Computed values

Ru replacing Co at the Σ = 3 (112)[1-10] symmetrical tilt grain boundary in C1 (fluorite) CoSi2, 0.96 solute atoms per nm² by r²SCAN → minimum Ru-Si distance 2.39 Å, net atomic charge of the Ru solute from Bader analysis -1.22 e, additional expansion perpendicular to the boundary plane vs. the clean boundary 0.03 Å